Computed values

We ran transition-state theory on rev-vdW-DF2//r2SCAN+rVV10 on butylamine adsorbed on amorphous Si3N4 with 4.3 NH2 and 4.3 NH per nm² (1.16 nm² cell, gas at 10 Pa) (remark: not checked against measurements; one patch of a glass that a learned potential made; the slab has a lower form) and found that its log10 of the equilibrium fractional coverage by the intact molecule at 250 °C, ignoring reactions is -7.5.

When SiH3(NSi2H6) adsorbed on a full inhibitor layer of aniline (bound by aniline → C6H6N* + ½ H2; 2.0 per nm²), less one molecule per cell, on bare W(110) (1.48 nm² cell, gas at 10 Pa) is calculated with transition-state theory on rev-vdW-DF2//r2SCAN+rVV10 (remark: not checked against measurements; with estimated vibrations), the log10 of the equilibrium fractional coverage by the intact molecule at 250 °C, ignoring reactions is 0.0.

When butanoic acid adsorbed on amorphous SiO2 with 4.1 OH/nm² (1.45 nm² supercell, gas pressure 10 Pa) is calculated with transition-state theory on r2SCAN+rVV10 (remark: not checked against measurements; one patch of a glass that a learned potential made; the slab has a lower form), the log10 of the equilibrium fractional coverage by the intact molecule at 250 °C, ignoring reactions is -2.4.

When tricarbonyl(trimethylenemethane)ruthenium adsorbed on a full inhibitor layer of 1-hexyne (bound by BuCCH → C6H9* + ½ H2; 6.1 per nm²), less one molecule per cell, on bare Cu(111) slab (1.48 nm² supercell, gas pressure 10 Pa) is calculated with transition-state theory on r2SCAN+rVV10 (remark: not checked against measurements; with estimated vibrations), the log10 of the equilibrium fractional coverage by the intact molecule at 250 °C, ignoring reactions is -9.8.

When HfCl4 adsorbed on a full inhibitor layer of (dimethylamino)trimethylsilane (bound by SiMe3(NMe2) → SiC5H14N* + ½ H2; 1.9 per nm²), less one molecule per cell, on bare Ru(0001) slab (1.57 nm² supercell, gas pressure 10 Pa) is calculated with transition-state theory on rev-vdW-DF2//r2SCAN+rVV10 (remark: not checked against measurements; with estimated vibrations), the log10 of the equilibrium fractional coverage by the intact molecule at 250 °C, ignoring reactions is 0.0.

When GeH4 adsorbed on amorphous Al2O3 with 7.2 OH/nm² (1.11 nm² supercell, gas pressure 10 Pa) is calculated with transition-state theory on rev-vdW-DF2//r2SCAN+rVV10 (remark: not checked against measurements; includes a surface proton's move; one patch of a glass that a learned potential made; the slab has a lower form), the log10 of the equilibrium fractional coverage by the intact molecule at 250 °C, ignoring reactions is -8.1.

When tricarbonyl(trimethylenemethane)ruthenium adsorbed on a full inhibitor layer of trimethoxy(propyl)silane (bound by Si(nPr)(OMe)3 → SiC5H13O2* + CH3O*; 1.3 per nm²) on bare C54-TiSi2(001) (1.57 nm² cell, gas at 10 Pa) is calculated with transition-state theory on r2SCAN+rVV10 (remark: not checked against measurements; the slab has a lower form; with estimated vibrations), the log10 of the equilibrium fractional coverage by the intact molecule at 250 °C, ignoring reactions is -8.4.

When bis(tert-butylimido)bis(dimethylamido)molybdenum adsorbed on amorphous MoO3 surface bearing 4.1 OH groups per square nanometer, a model of the native oxide on Mo metal (1.46 nm² supercell, gas pressure 10 Pa) is calculated with transition-state theory on rev-vdW-DF2//r2SCAN+rVV10 (remark: not checked against measurements; an electron probably moves on adsorption; one patch of a glass that a learned potential made; the adsorbed molecule is an ion), the log10 of the equilibrium fractional coverage by the intact molecule at 250 °C, ignoring reactions is -4.9.